First-principles data

| compound | system | functional | remark | Ru 3d5/2 XPS peak position on a Fermi-referenced binding-energy scale calibrated with one measured line [eV] | XPS chemical shift of Ru 3d5/2 from the substrate component [eV] |
|---|---|---|---|---|---|
| bare Ru(0001) | surface Ru atom (bonded to 9 Ru, and to S of the adsorbate; level with the adsorbate-free surface's top heavy atom) beside reacted PhSH (split into C6H5S (on Ru) and H (on Ru)), coverage 0.99 per nm² | PBEsol ΔSCF on r2SCAN+rVV10 geometries | its lab check passed, but had no case like this; other products may be lower | 279.78 | -0.21 |